DFT results

* aqueous Ga-P scission with HCl as the etching species (GaCl₂(H₂O)-PH₂ cluster for GaP), with 3 extra waters treated explicitly, 1 mol L⁻¹ preassembled etchant, metal first coordinates the incoming group: LC-ωPBE-D3(BJ)/SMD//B3LYP-D4 (remark: this method missed its lab check; includes the metal's uptake of water; the metal may hold too few waters) G(reactant complex) − G(separated reactants) at 25 °C 5.5 kJ/mol, G_rel of the first TS (H transfer) at 25 °C, referenced to the free reactants 22.9 kJ/mol, Gibbs energy of the first intermediate relative to the separated reactants (with the bond whole and no new group other than water on the metal, 25 °C) -7.3 kJ/mol, free energy of the second transition state (formation of the Ga–Cl bond) relative to the isolated reactants at 25 °C 10.8 kJ/mol, G_rel of intermediate 2 after coordination of a new non-water ligand to the metal and before bond cleavage (25 °C, reference: separated reactants) -25.1 kJ/mol, G_rel of the product complex (25 °C, reference: infinitely separated reactants) -42.0 kJ/mol
* the aqueous cleavage of the Si-N bond of Si(NH2)-NH at a corner of the cage Si4(NH)6, whose other corners bear H (a cluster model of silicon nitride) by water (helped by H3PO4), 3 further explicit waters, etchant at 1 mol/L, associative path: r²SCAN-D4/SMD//B3LYP-D4 (remark: this method missed its lab check) G(reactant complex) − G(separated reactants) at 25 °C -9.5 kJ/mol, Gibbs free energy change at 25 °C from the separated reactants to transition state 1 (Si-O bond-forming step) 6.5 kJ/mol, free energy of the adduct intermediate relative to the isolated reactants at 25 °C -10.9 kJ/mol, relative Gibbs energy of TS2 (Si-N cleavage and H transfer, 25 °C, separated reactants = 0) -10.5 kJ/mol, G_rel of the product complex (25 °C, reference: infinitely separated reactants) -115.6 kJ/mol
* breaking of the Si–O bond in the SiO₂ model compound Si(OH)₂F-OSiH₃ by the HO₂⁻ ion (its O–O bond remaining unbroken) under aqueous conditions, explicit solvation by 3 further H2O, 1 mol dm⁻³ etchant, by an associative mechanism: ωB97M-V/C-PCM//B3LYP-D4 (remark: this method missed its lab check) G(reactant complex) − G(separated reactants) at 25 °C -34.2 kJ/mol, Gibbs free energy change at 25 °C from the separated reactants to transition state 1 (Si-O bond-forming step) 0.5 kJ/mol, free energy of the adduct intermediate relative to the isolated reactants at 25 °C -31.4 kJ/mol, G(TS2) − G(separated reactants) for the Si–O bond-breaking step at 25 °C 29.3 kJ/mol, G_rel of the product complex (25 °C, reference: infinitely separated reactants) -5.5 kJ/mol
* the aqueous cleavage of the Si-O bond of SiF2-O in the ring SiF2O(SiH2O)4 (a cluster model of SiO2) by HF with H3O⁺, 3 further explicit waters, etchant at 1 mol/L, its parts already together, associative path: ωB97M-V/SMD//B3LYP-D4 (remark: this method missed its lab check) G(reactant complex) − G(separated reactants) at 25 °C 36.5 kJ/mol, G(TS1) − G(separated reactants) for Si–F bond formation with H transfer at 25 °C 53.5 kJ/mol, relative free energy ΔG of the adduct IM1 at 25 °C (separated reactants taken as zero) 34.9 kJ/mol, relative Gibbs energy of the adduct INT2 (25 °C, separated reactants as zero) 47.0 kJ/mol, G_rel of the product complex (25 °C, reference: infinitely separated reactants) 28.7 kJ/mol
* aqueous-phase Ge–H scission of GeH₃-H by HF, 3 additional explicit water molecules, 1 M etchant, direct pathway without adduct formation: ωB97M-V/SMD//B3LYP-D4 (remark: this method missed its lab check) G(reactant complex) − G(separated reactants) at 25 °C 25.1 kJ/mol, ΔG‡ vs. separated reactants (Ge–F formation, Ge–H cleavage, 4 H transfers, 25 °C) 142.5 kJ/mol, G_rel of the product complex (25 °C, reference: infinitely separated reactants) 14.4 kJ/mol
* the aqueous cleavage of the Ge-H bond of Ge(GeH3)2(OH)-H (a cluster model of germanium) by HF2⁻, 3 further explicit waters, etchant at 1 mol/L, associative path: r²SCAN-D4/SMD//B3LYP-D4 (remark: this method missed its lab check) G(reactant complex) − G(separated reactants) at 25 °C 18.5 kJ/mol, free energy of the adduct intermediate relative to the isolated reactants at 25 °C 35.4 kJ/mol, free energy of the second transition state (Ge–H bond breaking and hydrogen transfer) with respect to the isolated reactants at 25 °C 99.2 kJ/mol, G_rel of the product complex (25 °C, reference: infinitely separated reactants) -4.1 kJ/mol
* Si–N bond rupture upon H₃PO₄ attack on the silicon nitride model compound Si(NH₂)₃-NHSi(NH₂)₃ in aqueous media, explicit solvation by 3 further H2O, 1 mol dm⁻³ etchant, by an associative mechanism: LC-ωPBE-D3(BJ)/SMD//B3LYP-D4 (remark: this method missed its lab check) G(reactant complex) − G(separated reactants) at 25 °C -33.3 kJ/mol, Gibbs free energy change at 25 °C from the separated reactants to transition state 1 (Si-O bond-forming step) -11.9 kJ/mol, relative free energy ΔG of the adduct IM1 at 25 °C (separated reactants taken as zero) -73.5 kJ/mol, relative free energy of the second transition structure (H transfer) at 25 °C, with the sum of the isolated reactants set to zero -47.1 kJ/mol, relative Gibbs energy of the adduct INT2 (25 °C, separated reactants as zero) -69.1 kJ/mol, ΔG‡ for Si-N bond cleavage via TS3 measured from the separated reactants at 25 °C -52.5 kJ/mol
* reaction in water of the H₂F₃⁻ anion with the silicon nitride model compound Si(OH)₃-N(SiH₃)₂ to break the Si–N bond, explicit solvation by 3 further H2O, 1 mol dm⁻³ etchant, by an associative mechanism: r²SCAN-D4/SMD//B3LYP-D4 (remark: this method missed its lab check) G(reactant complex) − G(separated reactants) at 25 °C -2.0 kJ/mol, Gibbs free energy change at 25 °C from the separated reactants to transition state 1 (Si-F bond-forming step) 47.6 kJ/mol, relative free energy ΔG of the adduct IM1 at 25 °C (separated reactants taken as zero) 28.0 kJ/mol, relative free energy of the second transition structure (H transfer) at 25 °C, with the sum of the isolated reactants set to zero 43.0 kJ/mol, relative Gibbs energy of the adduct INT2 (25 °C, separated reactants as zero) 11.0 kJ/mol, ΔG‡ for Si-N bond cleavage via TS3 measured from the separated reactants at 25 °C 11.9 kJ/mol
* aqueous cleavage of the In-O bond of In(OH)2(H2O)-OZn(OH)(H2O)2 (a cluster model of an oxide of In, Ga, Zn or Sn, such as IGZO or ITO) by oxalic acid, microsolvated by 3 extra waters, 1 mol/L etchant, metal binds the entering ligand first: LC-ωPBE-D3(BJ)/SMD//B3LYP-D4 (remark: this method missed its lab check; includes the metal's uptake of water; the metal may hold too few waters; forms with a further bridge, which can be much lower, were left out) G(reactant complex) − G(separated reactants) at 25 °C -70.3 kJ/mol, Gibbs free energy change at 25 °C from the separated reactants to transition state 1 (In-O bond-forming step) -49.6 kJ/mol, ΔG for forming the first intermediate, with the bond unbroken and a new non-water ligand on the metal, from the separate reactants at 25 °C -74.9 kJ/mol, free energy of the second transition state (formation of the In–O bond) relative to the isolated reactants at 25 °C -54.4 kJ/mol, G_rel of intermediate 2 after coordination of a new non-water ligand to the metal and before bond cleavage (25 °C, reference: separated reactants) -95.0 kJ/mol, ΔG‡ for In-O bond cleavage via TS3 measured from the separated reactants at 25 °C -57.1 kJ/mol
* aqueous-phase oxidation of GeH(SiH₃)₂-SiH₃ (a cluster representing SiGe) at the Ge-Si bond by the HO₂⁻ ion, with 3 extra water molecules treated explicitly, 1 mol L⁻¹ etchant, oxidation via a multistep mechanism: PBE0-D3(BJ)/SMD//B3LYP-D4 (remark: this method missed its lab check) G(reactant complex) − G(separated reactants) at 25 °C 30.3 kJ/mol, Gibbs free energy change at 25 °C from the separated reactants to transition state 1 (Si-O bond-forming step) 38.4 kJ/mol, Gibbs energy at 25 °C of intermediate 1 (bond not yet cleaved) with respect to the infinitely separated reactants 11.3 kJ/mol, Gibbs free energy of the second intermediate (bond cleaved, nothing in its place) relative to the separated reactants at 25 °C 13.7 kJ/mol, Gibbs energy of the third transition state relative to the separated reactants (Ge-O forms and O-O breaks, 25 °C) 47.8 kJ/mol, G_rel of the product complex (25 °C, reference: infinitely separated reactants) -386.4 kJ/mol
* the aqueous cleavage of the Ge-H bond of GeH(SiH3)(OH)-H (a cluster model of SiGe) by HF, 3 further explicit waters, etchant at 1 mol/L, associative path: r²SCAN-D4/SMD//B3LYP-D4 (remark: this method missed its lab check) G(reactant complex) − G(separated reactants) at 25 °C 14.9 kJ/mol, Gibbs free energy of the first transition state (Ge-F bond formation and 4 H transfers) relative to the separated reactants at 25 °C 51.5 kJ/mol, free energy of the adduct intermediate relative to the isolated reactants at 25 °C 11.3 kJ/mol, Gibbs free energy of TS2 (Ge–H cleavage and 4 H transfers) relative to the separated reactants at 25 °C 105.4 kJ/mol, G_rel of the product complex (25 °C, reference: infinitely separated reactants) -12.5 kJ/mol
* the aqueous cleavage of the Si-F bond of Si(OSiH3)3-F (a cluster model of fluorinated SiO2) by water (helped by HF), 3 further explicit waters, etchant at 1 mol/L, associative path: r²SCAN-D4/SMD//B3LYP-D4 (remark: this method missed its lab check) G(reactant complex) − G(separated reactants) at 25 °C 21.4 kJ/mol, free energy of the adduct intermediate relative to the isolated reactants at 25 °C 57.7 kJ/mol, G(TS2) − G(separated reactants) for the Si–F bond-breaking step at 25 °C 73.3 kJ/mol, G_rel of the product complex (25 °C, reference: infinitely separated reactants) 38.4 kJ/mol
* H₃PO₄-assisted water attack on Si(OH)₃–OB(OH)₂ with Si–O bond rupture in the aqueous phase (molecular model of borosilicate glass), explicit solvation by 3 further H2O, 1 mol dm⁻³ etchant, by an associative mechanism: r²SCAN-D4/SMD//B3LYP-D4 (remark: this method missed its lab check) G(reactant complex) − G(separated reactants) at 25 °C 14.0 kJ/mol, Gibbs free energy change at 25 °C from the separated reactants to transition state 1 (Si-O bond-forming step) 62.3 kJ/mol, relative free energy ΔG of the adduct IM1 at 25 °C (separated reactants taken as zero) 48.0 kJ/mol, Gibbs free energy change from the isolated reactants to the second transition state (involving 2 H transfers) at 25 °C 53.2 kJ/mol, relative Gibbs energy of the adduct INT2 (25 °C, separated reactants as zero) 54.0 kJ/mol, Gibbs free energy change from the isolated reactants to the third transition state (coupled Si-O cleavage and H transfer) at 25 °C 51.7 kJ/mol
* silicon–carbon bond scission by the OH⁻ ion in water for SiC or SiCO modeled as the cluster Si(OH)₃-CH₂SiH₃, no further explicit waters, etchant at 1 mol/L, associative path: DLPNO-CCSD(T)/CBS//B3LYP-D4 plus ωB97M-V/SMD solvation (remark: this method missed its lab check; with so few waters the separated reactants lie too high, so the etchant seems too reactive) G(reactant complex) − G(separated reactants) at 25 °C -48.0 kJ/mol, Gibbs free energy change at 25 °C from the separated reactants to transition state 1 (Si-O bond-forming step) 13.3 kJ/mol, free energy of the adduct intermediate relative to the isolated reactants at 25 °C -18.6 kJ/mol, ΔG of TS2 vs. separated reactants (Si–C cleavage + H transfer, 25 °C) 37.2 kJ/mol, G_rel of the product complex (25 °C, reference: infinitely separated reactants) -119.8 kJ/mol
* aqueous cleavage of the Ti-N bond of Ti(OOH)(OH)2-NHTi(OH)3 (a cluster model of titanium nitride in peroxide) by water, neat H₂O, hydrolytic route, 3 added explicit H₂O: ωB97M-V/SMD//B3LYP-D4 (remark: this method missed its lab check; includes the metal's uptake of water; the metal may hold too few waters; forms with a further bridge, which can be much lower, were left out) G(reactant complex) − G(separated reactants) at 25 °C -14.6 kJ/mol, free-energy barrier from the separated reactants for Ti–O bond formation and Ti–N bond cleavage with hydrogen transfer at 25 °C 8.6 kJ/mol, G_rel of the product complex (25 °C, reference: infinitely separated reactants) -76.4 kJ/mol
* aqueous In-As scission with H₃PO₄ as the etching species (InCl₂(H₂O)-AsH₂ cluster for InAs), microsolvated by 3 extra waters, 1 mol/L etchant, metal binds the entering ligand first: LC-ωPBE-D3(BJ)/SMD//B3LYP-D4 (remark: this method missed its lab check; includes the metal's uptake of water; the metal may hold too few waters) G(reactant complex) − G(separated reactants) at 25 °C 12.9 kJ/mol, Gibbs free energy change at 25 °C from the separated reactants to transition state 1 (In-O bond-forming step) 26.5 kJ/mol, ΔG for forming the first intermediate, with the bond unbroken and a new non-water ligand on the metal, from the separate reactants at 25 °C -5.7 kJ/mol, relative free energy of the second transition structure (H transfer) at 25 °C, with the sum of the isolated reactants set to zero 41.1 kJ/mol, G_rel of intermediate 2 after coordination of a new non-water ligand to the metal and before bond cleavage (25 °C, reference: separated reactants) -12.0 kJ/mol, ΔG‡ for In-As bond cleavage via TS3 measured from the separated reactants at 25 °C 16.1 kJ/mol
* Y–O bond cleavage in the yttrium silicate cluster model Y(OH)₂(H₂O)–OSi(OH)₃ by HF with H₃O⁺ in aqueous solution, with 3 extra waters treated explicitly, 1 mol L⁻¹ preassembled etchant, metal first coordinates the incoming group: PBE0-D3(BJ)/SMD//B3LYP-D4 (remark: this method missed its lab check; includes the metal's uptake of water; the metal may hold too few waters; forms with a further bridge, which can be much lower, were left out) G(reactant complex) − G(separated reactants) at 25 °C -127.7 kJ/mol, Gibbs free energy change at 25 °C from the separated reactants to transition state 1 (Y-F bond-forming step) -113.3 kJ/mol, ΔG for forming the first intermediate, with the bond unbroken and a new non-water ligand on the metal, from the separate reactants at 25 °C -156.1 kJ/mol, G_rel of intermediate 2 after coordination of a new non-water ligand to the metal and before bond cleavage (25 °C, reference: separated reactants) -118.4 kJ/mol, G_rel of the product complex (25 °C, reference: infinitely separated reactants) -123.5 kJ/mol
* aqueous-phase hydrolysis of the Ga-Sb linkage by H₃O⁺ in the GaCl₂(H₂O)-SbH₂ cluster representing GaSb, 3 extra explicit H2O, [etchant] = 1 M, hydrolysis pathway: r²SCAN-D4/SMD//B3LYP-D4 (remark: this method missed its lab check; includes the metal's uptake of water; the metal may hold too few waters) G(reactant complex) − G(separated reactants) at 25 °C 19.5 kJ/mol, Gibbs energy of the first transition state relative to the separated reactants (2 H transfers, 25 °C) 78.1 kJ/mol, free energy ΔG of the uncleaved intermediate (no group other than water added to the metal) measured from the separate reactants at 25 °C 56.6 kJ/mol, G(TS2) − G(separated reactants) for the Ga–Sb bond-breaking step at 25 °C 74.5 kJ/mol, G_rel of the product complex (25 °C, reference: infinitely separated reactants) 27.7 kJ/mol
* reaction in water in which HOCl oxidizes the Si–H bond of Si(SiH₃)₃–H (a molecular model of silicon), one-step oxidation, [etchant] = 1 M, 3 extra explicit H2O: PBE0-D3(BJ)/SMD//B3LYP-D4 (remark: this method missed its lab check) G(reactant complex) − G(separated reactants) at 25 °C 30.6 kJ/mol, Gibbs energy of the transition state relative to the separated reactants (Si-O forms, H-O forms, Si-H breaks, O-Cl breaks and 2 H transfers, 25 °C) 110.0 kJ/mol, G_rel of the product complex (25 °C, reference: infinitely separated reactants) -317.3 kJ/mol
* the aqueous cleavage of the Si-Si bond of Si(OH)3-SiH3 (a cluster model of silicon) by water, 3 further explicit waters, in pure water, associative path: ωB97M-V/C-PCM//B3LYP-D4 (remark: this method missed its lab check) G(reactant complex) − G(separated reactants) at 25 °C 11.3 kJ/mol, Gibbs free energy change at 25 °C from the separated reactants to transition state 1 (Si-O bond-forming step) 56.3 kJ/mol, relative free energy ΔG of the adduct IM1 at 25 °C (separated reactants taken as zero) 46.4 kJ/mol, free energy of the second transition state (Si–Si bond breaking with hydrogen transfer) with respect to the isolated reactants at 25 °C 103.9 kJ/mol, ΔG of the second intermediate vs. separated reactants (bond broken, new group bound to the center, 25 °C) 79.6 kJ/mol, ΔG‡ of TS3 (step with 3 H transfers) with respect to the separated reactants at 25 °C 81.3 kJ/mol
* Si-O bond-breaking step in wet etching of low-k SiCOH (modeled by the Si(CH₃)(OH)₂-OH cluster) by aqueous HF₂⁻, explicit solvation by 3 further H2O, 1 mol dm⁻³ etchant, by an associative mechanism: ωB97M-V/C-PCM//B3LYP-D4 (remark: this method missed its lab check) G(reactant complex) − G(separated reactants) at 25 °C 7.5 kJ/mol, G(TS1) − G(separated reactants) for Si–F bond formation with H transfer at 25 °C 66.9 kJ/mol, relative free energy ΔG of the adduct IM1 at 25 °C (separated reactants taken as zero) 37.8 kJ/mol, Gibbs free energy change from the isolated reactants to the second transition state (involving 2 H transfers) at 25 °C 53.8 kJ/mol, relative Gibbs energy of the adduct INT2 (25 °C, separated reactants as zero) 41.7 kJ/mol, G(INT3, adduct) − G(separated reactants) at 25 °C 38.9 kJ/mol
* aqueous cleavage of the Si-O bond of Si(CH3)(OH)2-OSiH3 (a cluster model of a low-k organosilicate) by water (helped by NH4⁺), explicit solvation by 3 further H2O, 1 mol dm⁻³ etchant, by an associative mechanism: r²SCAN-D4/SMD//B3LYP-D4 (remark: this method missed its lab check) G(reactant complex) − G(separated reactants) at 25 °C 13.0 kJ/mol, Gibbs free energy of the first transition state (Si-O bond formation and 2 H transfers) relative to the separated reactants at 25 °C 93.9 kJ/mol, free energy of the adduct intermediate relative to the isolated reactants at 25 °C 93.7 kJ/mol, G_rel of the second TS (Si–O bond rupture with 2 H transfers, 25 °C, isolated reactants = 0) 94.2 kJ/mol, G_rel of the product complex (25 °C, reference: infinitely separated reactants) 28.9 kJ/mol
* the aqueous cleavage of the Ge-Ge bond of Ge(GeH3)(SiH3)(OH)-GeH3 (a cluster model of SiGe) by F⁻, 3 further explicit waters, etchant at 1 mol/L, direct path with no adduct: r²SCAN-D4/SMD//B3LYP-D4 (remark: this method missed its lab check) G(reactant complex) − G(separated reactants) at 25 °C 21.7 kJ/mol, ΔG of the intermediate vs. separated reactants (bond broken, new group bound to the center, 25 °C) 111.3 kJ/mol, relative free energy of the second transition structure (H transfer) at 25 °C, with the sum of the isolated reactants set to zero 114.6 kJ/mol, G_rel of the product complex (25 °C, reference: infinitely separated reactants) 50.1 kJ/mol
* the aqueous cleavage of the Si-O bond of Si(OH)3-OSi(OH)3 (a cluster model of SiO2) by water (helped by HF), 3 further explicit waters, etchant at 1 mol/L, associative path: ωB97M-V/C-PCM//B3LYP-D4 (remark: this method missed its lab check) G(reactant complex) − G(separated reactants) at 25 °C 19.1 kJ/mol, Gibbs free energy of the first transition state (Si-O bond formation and 2 H transfers) relative to the separated reactants at 25 °C 92.0 kJ/mol, free energy of the adduct intermediate relative to the isolated reactants at 25 °C 77.6 kJ/mol, G_rel of the second TS (Si–O bond rupture with 2 H transfers, 25 °C, isolated reactants = 0) 98.0 kJ/mol, G_rel of the product complex (25 °C, reference: infinitely separated reactants) 28.6 kJ/mol